DFT results

GaRbF<sub>4</sub> [P4/mbm, no. 127] by r2SCAN+rVV10 => net magnetic moment μ 0.00 μB per atom
CaCdSn2O6 [R3] by hybrid DFT (HSE06) => net magnetic moment μ 0.00 μB per atom
emplectite (CuBiS<sub>2</sub>) by r2SCAN+rVV10 => net magnetic moment μ 0.00 μB per atom
BiPbPd<sub>3</sub>Dy<sub>2</sub> [R3m, no. 160] by DFT (r2SCAN) (remark: 4f moments left out) => net magnetic moment μ 0.00 μB per atom
Ga<sub>8</sub>Mo<sub>3</sub>Pa<sub>3</sub> [Immm, no. 71] by DFT (r2SCAN) => net magnetic moment μ 0.00 μB per atom
Tl<sub>5</sub>TmLiNa [P4/mmm, no. 123] by DFT (r2SCAN) (remark: 4f moments left out) => net magnetic moment μ 0.00 μB per atom
AcLaO<sub>2</sub>Te [Cmmm, no. 65] by DFT (r2SCAN) => net magnetic moment μ 0.00 μB per atom
Sr2HgMoO6 [P21/c] by DFT (r2SCAN) => net magnetic moment μ 0.00 μB per atom
Sn<sub>2</sub>CrInSe<sub>6</sub> [P-31m, no. 162] by r2SCAN+rVV10 => net magnetic moment μ 0.00 μB per atom
PbNi<sub>3</sub>N [Pm-3m, no. 221] by DFT (r2SCAN) => net magnetic moment μ 0.00 μB per atom
Al<sub>3</sub>CuMg<sub>3</sub>Si<sub>2</sub> [P-6, no. 174] by DFT (r2SCAN) => net magnetic moment μ 0.00 μB per atom
L12 Tl<sub>3</sub>Tb by DFT (r2SCAN) (remark: 4f moments left out) => net magnetic moment μ 0.00 μB per atom
L21 InCu<sub>2</sub>Ce by DFT (PBE) => net magnetic moment μ 0.00 μB per atom
Sn<sub>2</sub>CdMgP<sub>4</sub> [P222<sub>1</sub>, no. 17] by DFT (r2SCAN) => net magnetic moment μ 0.00 μB per atom
LaYS2 [R-3m] by DFT (r2SCAN) => net magnetic moment μ 0.00 μB per atom
SbSCl [Pnma, no. 62] by r2SCAN+rVV10 => net magnetic moment μ 0.00 μB per atom
LiCd2Ge [F-43m] by DFT (r2SCAN) => net magnetic moment μ 0.00 μB per atom
LiKS [P4/nmm, no. 129] by DFT (r2SCAN) => net magnetic moment μ 0.00 μB per atom
Sb2Te3 [P-3m1] by optB86b-vdW => net magnetic moment μ 0.00 μB per atom
VZnRbO<sub>4</sub> [P2<sub>1</sub>/c, no. 14] by DFT (r2SCAN) => net magnetic moment μ 0.00 μB per atom
Th<sub>3</sub>P<sub>4</sub> [I-43d, no. 220] by r2SCAN+rVV10 => net magnetic moment μ 0.00 μB per atom
Pd<sub>3</sub>Sb [I4/mmm, no. 139] by DFT (r2SCAN) => net magnetic moment μ 0.00 μB per atom
VTaC [P3m1, no. 156] by DFT (r2SCAN) => net magnetic moment μ 0.00 μB per atom
Na15Sn4 [I-43d] by DFT (r2SCAN) => net magnetic moment μ 0.00 μB per atom